Task: estimate the PBE result for ZrNbN2 in Pmmn (remark: doubtful: it includes the strain energy of another functional's geometry).
Answer: relative energy vs. Pmma ordering -32.19 meV per atom